DFT results

DFT-r2SCAN predicts that MgGeP2 in I-42d has an E$_{rel}$ (α-NaFeO$_2$ type) of 296 meV/atom.
DFT-r2SCAN gives chalcopyrite zinc germanium phosphide an E$_{rel}$ (α-NaFeO$_2$ type) of 417 meV/atom.
DFT-r2SCAN gives chalcopyrite BeGeP$_2$ an E$_{rel}$ (α-NaFeO$_2$ type) of 568 meV/atom.
r2SCAN+rVV10 gives copper aluminum ditelluride in I$\bar{4}$2d an E$_{rel}$ (α-NaFeO$_2$ type) of 214 meV/atom.